Simulation summary

Task: estimate the SevenNet-l3i5 (machine-learned potential) result for tetragonal TaAlSr2O6 [P4/mcc, tetragonal].
Answer: c44 103.4 GPa, highest phonon frequency at q = 0 for the cell used in the calculation 866.8 cm^-1, VRH Poisson's ratio 0.262, polycrystalline longitudinal sound velocity 6.713 km s⁻¹, polycrystalline transverse sound velocity 3.814 km s⁻¹ and elastic-constant Debye temperature T_D 547.2 K

Task: estimate the LDA result for the (110) facet of cubic RbCsGeF6 [F-43m, cubic] (12.7 Å thin film).
Answer: calculated VBM–CBM gap 5.6 eV

Task: estimate the PBEsol result for the (10-10) surface of alpha-Ta2C [P-3m1] (13.5 Å film).
Answer: density of states within about 0.2 eV of the Fermi energy 0.652 states/eV per atom

Q: What does PBEsol+D3(BJ) give for the (001) facet of cubic CdSe [Fm-3m, cubic] (14.3 Å thin film) (remark: doubtful: it includes the strain energy of another functional's geometry)?
A: The γ_surf is 0.7 J/m².

Q: What does PBEsol give for a neutral zinc vacancy defect (VZn) in zinc blende ZnS (32-atom supercell)?
A: The mean radial displacement of the defect's first coordination shell (positive outward) is -0.081 angstrom and the largest displacement of a host atom is 0.081 angstrom.

Task: estimate the PBE result for a neutral indium vacancy defect (VIn) (site 2 of 5) in trigonal AlIn5N6 [P3m1, trigonal] (36-atom cell, chemical potentials of the pure elements).
Answer: E_f 6.0 eV

Q: What does PBEsol give for the (010) surface of Zr3MoC4 [C2/m] (6.5 Å film)?
A: The γ_surf is 3.1 J/m².

Task: estimate the PBE result for the (11-20) facet of hexagonal VN [P63mc, hexagonal] (4.5 Å thin film).
Answer: work function 3.8 eV
Experimentally, VN (Fm-3m) has a work function of 3.56 eV.